First-principles data

Within HSE06, a Ge vacancy near the interface of Al2O3 on Ge(001) (0.6 Å into the Ge from interface 1, the upper (001) face of Ge against Al2O3, at a site bonded to 2 Ge + 2 O) (remark: one site in one model; includes a wider rearrangement of the stack; the carrier is trapped on other atoms nearby; its rebonding leaves an atom further out short of a bond; not converged with the cell's size; this method missed its lab check; includes rebonding) is found to have an unrelaxed charge transition level (-1 → -2, initial-state geometry) with respect to the valence band top of Ge of 0.50 eV, a Franck-Condon shift in the final state of the -1 → -2 charge transition of 0.17 eV and a mass-weighted atomic displacement on charge capture or emission, ΔQ (-1/-2) of 26.7 amu^½ Å.